{"formula": "Ta5S8", "case": "two-dimensional crystal", "xc": "DFT-PBEsol", "electron work function [eV]": 5.79}